[transition-state theory on PBE0-D3(BJ)] gas-phase reaction Ga(vinyl)3 → GaH(vinyl)2 + C2H2 (remark: not checked against measurements): log10(k∞/s⁻¹) at 200 °C = -10.9, log10(k∞/s⁻¹) at 300 °C = -6.5, log10(k∞/s⁻¹) at 400 °C = -3.4
[harmonic transition-state theory on rev-vdW-DF2] the reaction CNH* → CN* + H* on Ni(111) (remark: this method missed its lab check on barriers): base-10 logarithm of the forward reaction rate constant in s⁻¹ at 200 °C = 3.1, base-10 logarithm of the forward reaction rate constant in s⁻¹ at 300 °C = 4.8, base-10 logarithm of the forward reaction rate constant in s⁻¹ at 400 °C = 6.0, base-10 logarithm of the per-site reverse rate constant in s⁻¹ at 300 °C and unit coverages = 5.1
[HSE06 on r2SCAN geometries] interstitial In atom in sp²-bonded a-BN, charge +3, Fermi level at the gap centre, ⟨lowest-energy site⟩ averaged over the simulation cells (remark: not checked against measurements; the glass is a bond-switching model; the glass settled further in some cells; charge or spin leaves the guest in some cells; an electronic state is unsure; this method may prefer other sites): dissolution energy with respect to a free In atom = 2.06 eV
[vdW-DF2] Al(CH3)2Cl/Ag(111) (clean surface), coverage 0.87 × 10¹⁴ cm⁻², molecular state (remark: the same calculation in r2SCAN+rVV10 missed its lab check): adsorption energy referenced to ½ [Me2AlCl]2 = 0.05 eV
[LAK on r2SCAN geometries] SiGe (F-43m) at a substitutional B doping level of 7.3×10²⁰ cm⁻³ (Ge-site dopant fraction x = 3.12%), non-SOC calculation, ordered alloy host at its undoped r2SCAN lattice constants, periodic neutral impurity array (remark: not checked against measurements): v_doped/v_undoped (band velocity at the Fermi surface, supercell folding corrected) = 0.99, unfolded spectral weight at the Fermi wave vector k_F = 98 %, B band character at E_F = 1.5 %, projected weight of the undoped band on the atom to be replaced, at the Fermi surface = 1.8 %
[PBEsol (partly with r2SCAN force constants) + T-matrix and Boltzmann transport] 4H-SiC, Mo interstitial defect, 4H phase, neutral defects at a density of 1×10^20 cm^-3 (remark: the same calculation in r2SCAN missed its lab check; from a small supercell, whose images affect the defect strongly; the force constants are rough): mean phonon-defect scattering rate τ⁻¹ at a frequency of 2 THz = 1.2 ns⁻¹, mean phonon-defect scattering rate τ⁻¹ at a frequency of 3 THz = 7.6 ns⁻¹, mean phonon-defect scattering rate τ⁻¹ at a frequency of 4 THz = 31 ns⁻¹, mean phonon-defect scattering rate τ⁻¹ at a frequency of 6 THz = 230 ns⁻¹, mean phonon-defect scattering rate τ⁻¹ at a frequency of 8 THz = 200 ns⁻¹, mean phonon-defect scattering rate τ⁻¹ at a frequency of 12 THz = 180 ns⁻¹
[r2SCAN+rVV10] molybdenum cluster (n = 2) on a bare alpha-phase MoO3(010) substrate, lowest-energy structure found, unreacted with the surface (remark: this method missed its lab check): energy per atom to break the cluster up completely into isolated adatoms on the surface = 0.37 eV, detachment energy of one atom to an isolated adatom = 0.74 eV, energy per atom relative to the bulk metal = 0.80 eV, binding energy per atom relative to free atoms (positive = bound) = 5.19 eV
[PBEsol ΔSCF on r2SCAN+rVV10 geometries] β-Si3N4(0001) with 6.0 NH2 and 6.0 NH per nm², surface N atom (bonded to Si, and to W of the adsorbate; accepting an H bond from N; level with the adsorbate-free surface's top heavy atom) beside the adsorbed product of the step N-H* + WCl5 → N-WCl4* + HCl, coverage 0.67 per nm² (remark: its lab check passed, but had no case like this; the product may have lower forms): N 1s core-level binding energy (CLBE, from the surface's pre-adsorption vacuum level, aligned to one measured peak) = 401.10 eV, N 1s relative binding energy (substrate line set to zero) = 0.55 eV
[r2SCAN+rVV10] bare W(110), reaction Hf(MeCp)2Me(OMe) → C14H19HfO* + H* (by C-H scission; Hf(MeCp)2Me(OMe) = methoxo(methyl)bis(methylcyclopentadienyl)hafnium) at a full inhibitor layer of ethanol (bound by EtOH → C2H5O* + ½ H2; 6.7 per nm²), less one molecule per cell,, 1.48 nm² cell (remark: the reference layer relaxed to a lower form): Bader charge of the reacting W atom at the transition state = 0.15 e, Bader charge of the reacting C atom at the transition state = 0.53 e, Bader charge of the reacting H atom at the transition state = -0.34 e
[DD-RSH-CAM] GeSi3 [P-4m2], O on Ge's site, an ordered alloy: nearest-neighbour O–Si distance, charge state 0 = 1.68 Å, O off-site displacement, q = 0 = 1.17 Å, nearest-neighbour O–Si distance, charge state -1 = 1.66 Å, O off-site displacement, q = -1 = 1.22 Å
[HSE06+rVV10 on r2SCAN+rVV10 geometries] Ni/1T-SnS2 monolayer with one upper-face S monovacancy (one Ni atom, no substrate) (remark: the same calculation in r2SCAN+rVV10 missed its lab check): binding energy at the most stable site, relative to the free atom (positive = bound) = 4.28 eV, energy at the penetration transition state, referenced to the free atom = -2.32 eV, ΔE at the most stable site, relative to an adatom on the defect-free sheet = -0.95 eV, energy at the top of the pass-through path measured from the adatom state on the pristine monolayer = 1.01 eV
[r²SCAN] wurtzite GaN, Ge-Li pair (Ge_Ga–Li_Ga), charge -1, Cs symmetry, local vibrational mode: the 6th highest of 8, in a phonon gap (remark: its lab check passed, but had no case like this): harmonic vibrational frequency = 425 cm-1, harmonic vibrational wavenumber after ⁷Li → ⁶Li substitution of the defect Li atom = 434 cm-1
[r²SCAN] a-InGaZnO4, O atom (bonded to 1 In, 1 Ga and 1 Zn; 1.59 Å from the defect) at an O vacancy holding two H (charge +2; as one H on metal and a hydroxyl; the missing O was bonded to 3 In and 1 Zn; nearest metals Zn at 1.7 Å, In at 2.2 Å, In at 2.3 Å, In at 2.5 Å and Zn at 3.0 Å) (remark: not checked against measurements; a learned potential made the glass; without the cell's charged background, about 0.2 eV higher per unit of positive charge; with the core hole its sign may differ): O 1s XPS binding energy shift (initial-state approximation) referenced to the mean of all O sites in the defect-free film = 0.00 eV, defect-induced initial-state shift in the O 1s binding energy of the same atom = 0.30 eV
[r2SCAN-D4//ωB97X-D3(BJ)] gas-phase dissociative ionization e⁻ + AlMe3(thf) → AlMe3 + THF⁺ + 2 e⁻, thf: tetrahydrofuran (remark: not checked against measurements): thermochemical onset at 0 K = 9.89 eV
[rev-vdW-DF2//r2SCAN+rVV10] amorphous Al2O3 surface with an OH density of 7.2 nm⁻², reaction O-H* + Mo(NtBu)2(NMe2)2 → O-Mo(NtBu)2(NMe2)* + HNMe2 (Mo(NtBu)2(NMe2)2 = bis(tert-butylimido)bis(dimethylamido)molybdenum) at a full inhibitor layer of acetylacetone (enol) (bound by Hacac + OH* → C5H7O2* + H2O; 3.6 per nm²), less one molecule per cell,, 1.11 nm² of surface per supercell (remark: not checked against measurements; one patch of a glass that a learned potential made; the slab has a lower form): adsorbed-product state energy with respect to the isolated reactants = 0.65 eV, overall reaction energy, separated reactants to separated products = 0.81 eV
[a mean-field microkinetic model on r2SCAN+rVV10//rev-vdW-DF2 (worse than guessing on published processes)] Rh(hfac)(CO)2/O3 thermal ALD process for Rh on Rh(111), doses: 10 Pa for 2 s then 100 Pa for 10 s, with 5 s purges, hfac: hexafluoroacetylacetonate (remark: this model missed its lab check; the model has no sink for the precursor's carbon, so any that stays limits growth; the slab's lower magnetic state isn't used; no growth of Rh, with solid RhO2 favoured; that may be false, as this functional puts deposition too far uphill): net growth per cycle of rhodium at a deposition temperature of 100 °C = 0.00 atoms/nm²